Simulation summary

## CuCoCr4S8 (F-43m, No. 216)
r²SCAN results
K0: 93 GPa

## PdCrTeO6 (P42nm, No. 102)
r²SCAN results
V/N: 11 Å³ per atom

## La2Pt3GaAl4 (P-4m2, No. 115)
r²SCAN results
electric field gradient Vzz at La: 7.43 ×10²¹ V/m²
EFG asymmetry parameter η at the La site: 0.52
magnitude of the La quadrupole coupling constant: 37.0 MHz
highest ν_NQR(La): 7.71 MHz
electric field gradient Vzz at Ga: -8.97 ×10²¹ V/m²
EFG asymmetry parameter η at the Ga site: 0.00

## manganese ditelluride (MnTe2) (R-3m, No. 166)
r²SCAN+rVV10 results
average Bader volume per Mn atom: 12.2 Å3
average Bader volume per Te atom: 34.3 Å3

## Sc2Mg3Pt4 (C2/m, No. 12)
r²SCAN results
DOS at EF with SOC: 0.28 per eV per atom
cohesive energy with SOC: 4.72 eV/atom

## indium(III) telluride (In2Te3) (Cm, No. 8)
r²SCAN+rVV10 shifted to the HSE06 gap results
principal index of refraction at λ = 589 nm with vibration direction 16° from c: 4.61
index of refraction for b-polarized light (589 nm): 3.80
real part of the refractive index at 589 nm with the electric field 18° off the a axis: 3.84

## Sc2MnFeSi2C (Cm, No. 8)
r²SCAN results
net spin moment: 0.0 μ_B/atom

## K3Cu3Th2S7 (Cmcm, No. 63)
r²SCAN results
first-neighbor distance r(Cu–S): 2.32 angstrom
first-neighbor distance r(Th–S): 2.77 angstrom
first-neighbor distance r(K–S): 3.14 angstrom

## K3Ac2ScS6 (C2/m, No. 12)
r²SCAN+rVV10 results
a-axis hole effective mass: 1.9 m_e
hole mass along the b-axis: 1.9 m_e
hole effective mass perpendicular to the ab plane: 5.1 m_e

## Ba2GaSnAs (P21/m, No. 11)
r²SCAN+rVV10 results
calculated band gap including spin-orbit coupling: 0.00 eV

## Cr2FeRhN (Pmm2, No. 25)
r²SCAN results
remark: metallic, and in good metals electrons carry most of the heat
bulk modulus divided by modulus of rigidity: 1.78
longitudinal sound velocity vL: 6.18 km/s
sound velocity vT (shear mode): 3.50 km/s
mean acoustic wave velocity: 3.89 km/s
Debye temperature: 509 K
glass limit of κ_lat: 1.4 W/(m·K)

## CaLaMnFeO6 (Pc, No. 7)
r²SCAN+U results
average Bader volume per Ca atom: 11.5 Å3
average Bader volume per La atom: 16.9 Å3
average Bader volume per Mn atom: 6.6 Å3
average Bader volume per Fe atom: 7.1 Å3
average Bader volume per O atom: 11.8 Å3

## Ca2NpO5 (C2/c, No. 15)
r²SCAN+U results
net spin moment: 0.0 μ_B/atom

## cubic strontium nickelate
r²SCAN+U results
magnetic moment at the Ni site: 1.09 μ_B
magnetic moment at the O site: -0.36 μ_B

## TiNb2Si2 (P4/mbm, No. 127)
r²SCAN results
unscreened Drude ħω_p: 2.48 eV
minimum unscreened plasma energy over polarizations: 2.24 eV
lowest plasmon energy: 19.71 eV
plasmonic quality factor −ε1/ε2 at 633 nm: 0.03
solar absorptance of an opaque sample: 44 %
light transmittance τv of a 10 nm layer: 25 %

## Pd4Cu3Bi (P4/mmm)
r²SCAN results
worst-axis ρ0λ: 18.0 ×10⁻¹⁶ Ω m²